First-principles data

[r²SCAN+rVV10] bare (0001) surface of α-Al2O3, top Al atom (originally bonded to 3 O) carrying 3 OCH3 (the surface has 3 H on its O atoms), 1.37 nm² slab cell: outward relaxation of the Al atom = 1.09 Å